compound; symmetry; case; method; remark; result
Li2NaSi; I4/mmm, tetragonal; -; PET-MAD-S 1.6 (machine-learned potential); -; elastic Debye temperature 482.9 K
Cl2Co; -; 2D slab, two monolayers stacked with a 180° twist, chlorine above deeper-lying chlorine; LDA; -; largest spin moment on one atom 2.403 μB
TaS2; -; sheet, two layers, parallel, S over Ta; LDA; -; work function 5.17 eV
CeCu2LaSn2; P-6m2, hexagonal; m/n superlattice, m = 2, n = 2; PBEsol; -; magnetic moment 0.12 μB/atom
Al2As2Sc2TaV; Pm, monoclinic; m/n superlattice, m = 1, n = 1; PBEsol; -; "mean distance from V to its 7 nearest neighbours 2.698 Å; mean distance from Ta to its 7 nearest neighbours 2.761 Å"
Al2Co4TiW; P4/mmm, tetragonal; m/n superlattice, m = 1, n = 1; PBE; -; "density 8.529 g/cm³; mean distance to the nearest neighbour 2.538 Å; lattice constant a 4.167 Å; lattice constant c 5.845 Å; mean distance from Ti to its 8 nearest neighbours 2.558 Å; mean distance from W to its 8 nearest neighbours 2.532 Å"
Au2B4C4InLi; P-3m1, trigonal; m/n superlattice, m = 2, n = 2; r2SCAN+rVV10; -; formation energy 0.22 eV/atom
AlC2CdNi6; P4/mmm, tetragonal; m/n superlattice, m = 2, n = 2; PBEsol; -; volume 10.7 Å³/atom
AgAl; P4/nmm, tetragonal; -; SCAN; -; calculated band gap 0.00 eV
HfNTi; Pmn21, orthorhombic; -; PBEsol; doubtful: it includes the strain energy of another functional's geometry; formation energy -1.39 eV/atom
Ge3S2SeSnTe; Pm, monoclinic; m/n superlattice, m = 1, n = 1; rev-vdW-DF2; -; "mean distance from Se to its 3 nearest neighbours 2.619 Å; mean distance from Te to its 3 nearest neighbours 2.859 Å"
PbTiO3; Amm2; -; HSE03; -; calculated band gap 2.81 eV